DFT results

## Sn_4 on clean Si(100)-p(2×2) with buckled dimers, lowest total energy among the structures sampled, no cluster-surface reaction
GGA-PBEsol results
remark: the same calculation in r2SCAN+rVV10 missed its lab check; may include a change of the surface itself; the flat form isn't level
cluster binding energy per atom vs. separated adatoms on the surface (positive = bound): 0.27 eV
detachment energy of one atom to an isolated adatom: 0.09 eV

## a 3-atom W cluster on bare TiN(100), lowest form found, unreacted with the surface
r²SCAN+rVV10 results
remark: this method missed its lab check
cluster binding energy per atom vs. separated adatoms on the surface (positive = bound): 1.79 eV
detachment energy of one atom to an isolated adatom: 2.63 eV
E/atom above the bulk metal: 3.29 eV
average energy per atom needed to remove all atoms of the cluster from the surface to vacuum as free atoms: 5.06 eV